Calculated properties

monoclinic HfO₂ (P21/c) with La on 6.25% of its metal sites, 1.56% of its O sites vacant as charge compensation and an extra 1.56% vacant without it, fully relaxed, single Hf₃₀La₂O₆₂ SQS | r2SCAN meta-GGA (remark: not checked against measurements) | shortest edge of the pseudocubic cell 5.127 Å | middle edge of the pseudocubic cell 5.216 Å | longest edge of the pseudocubic cell 5.305 Å
alpha-quartz SiO2 (space group P3221), Cd on Si's site, in its lowest form at each charge | HSEsol (remark: not checked against measurements) | relaxation volume (charge -1, Fermi level at the valence band top) 24.7 Å³ | relaxation volume (charge -1, Fermi level at the conduction band bottom) 8.0 Å³
monoclinic HfO₂, N interstitial, net magnetization 1 μB (q = -2), 0 μB (q = -3) | HISS (remark: one charge is never the lowest (negative U); the same atoms are lower as another defect; such values missed their lab check) | vertical emission energy if radiative (electron capture at charge -2) 0.89 eV | vertical photoionization energy (electron release from charge -3) 4.83 eV
Ru(0001) (clean surface), reaction CHO2* → H* + CO2 at a full inhibitor layer of HCOOH (bound by HCOOH → CHO2* + ½ H2; 7.6 per nm²), A = 1.57 nm² per cell | transition-state theory on r2SCAN+rVV10 (remark: this method missed its lab check on layers' densities and losses; a higher saddle may lie on the way) | Arrhenius activation energy of the forward reaction (250 °C) 0.81 eV | log10 of the prefactor of the forward reaction in s⁻¹ (250 °C) 13.2 | log10 of the rate constant of the forward reaction in s⁻¹ (250 °C) 5.4 | log10 of the reverse rate constant in s⁻¹ (250 °C) 12.8
amorphous oxide with a metal composition of In:Ga:Zn = 5:1:6, O atom (bonded to 3 In and 1 Ga; 3.94 Å from the defect) at interstitial H (charge +1; as a hydroxyl; nearest metals Zn at 2.2 Å, Zn at 2.5 Å, In at 2.6 Å, In at 2.7 Å and Ga at 2.9 Å) | r2SCAN meta-GGA (remark: such values missed their lab check; a learned potential made the glass) | quadrupole coupling C_Q of ¹⁷O 1.90 MHz | field-gradient asymmetry η 0.89
amorphous In-Ga-Zn oxide (In:Ga:Zn = 1:3:2), O atom (bonded to 1 In and 2 Ga at 1.83 to 2.25 Å), defect-free, quenched sample 3 | r2SCAN with semicore states (remark: such values missed their lab check; a learned potential made the glass) | quadrupole coupling C_Q of ¹⁷O -4.12 MHz
gaseous SCl3, name: sulfur trichloride | ωB97M-V//ωB97X-D3(BJ) | Cl 3p share of the orbital emptied by vertical ionization 56 % | S 3p share of the orbital emptied by vertical ionization 36 % | S 3s share of the orbital emptied by vertical ionization 5 % | root-mean-square radius of the orbital emptied by vertical ionization 2.0 Å
low-density non-crystalline InGaZnO₄ (mass density 4.75 g/cm³), Ga atom (bonded to 5 O; 3.14 Å from the defect) at an O vacancy holding one H (charge -1; as H on metal; the missing O was bonded to 1 In, 1 Ga and 2 Zn; nearest metals Zn at 1.7 Å, Ga at 2.0 Å, Zn at 2.3 Å, In at 2.5 Å and Zn at 3.2 Å) | r2SCAN meta-GGA (remark: not checked against measurements; a learned potential made the glass; it may ionize in a larger cell; metals trap two of the electrons, and in HSE06 such forms are almost never as stable as charge +1; without the cell's charged background, about 0.2 eV higher per unit of positive charge; with the core hole its sign may differ) | initial-state Ga 1s binding-energy shift (relative to its element's mean in the defect-free film) -0.15 eV | initial-state Ga 1s binding-energy shift (relative to the same atom without the defect) -0.04 eV
gas-phase dissociation TaCl4(NHMe)⁻ → TaCl4 + NHMe⁻ | ωB97M-V//ωB97X-D3(BJ) (remark: not checked against measurements) | dissociation energy at 0 K 5.25 eV
adsorbed methanol (MeOH) on the bare (111) facet of Cu₂O, molecular adsorption, coverage 0.81 nm⁻² | r2SCAN+rVV10 | deformation energy of the surface 0.41 eV | deformation energy of the adsorbate 0.04 eV | interaction energy of the deformed adsorbate and surface -1.66 eV | nonlocal dispersion term of the adsorption energy -0.19 eV | zero-point energy change on adsorption 0.07 eV | highest harmonic wavenumber of the adsorbate 3351 cm-1
AlMe3 adsorbed on Si(100)-(2×1), with one Br on each dimer atom, coverage 0.85 per nm², intact | r2SCAN+rVV10 (remark: at best metastable, as a reacted form is lower in r2SCAN+rVV10) | deformation energy of the surface 0.01 eV | deformation energy of the adsorbate 0.02 eV | interaction energy of the deformed adsorbate and surface -0.47 eV | nonlocal dispersion term of the adsorption energy -0.26 eV
TiN(100) (clean surface), reaction C6H6N* + H2O → aniline + OH* at a full inhibitor layer of aniline (bound by aniline → C6H6N* + ½ H2; 4.5 per nm²), supercell area 1.78 nm², p_gas = 10 Pa | transition-state theory on r2SCAN+rVV10 (remark: this method missed its lab check on layers' densities and losses) | log10 of the net rate per site in s⁻¹, ignoring competing reactions (150 °C) -0.7 | log10 of the net rate per site in s⁻¹, ignoring competing reactions (250 °C) 2.9 | log10 of the net rate per site in s⁻¹, ignoring competing reactions (350 °C) 4.2 | log10 of the net rate per site in s⁻¹, ignoring competing reactions (450 °C) 4.4